Calculated properties

| crystal | symmetry | system | theory | formation energy [eV] |
|---|---|---|---|---|
| Fr2MoOCl5 | I4mm, tetragonal | neutral Vac_O defect, 36-atom cell, chemical potentials of the pure elements | r²SCAN | 3.2 |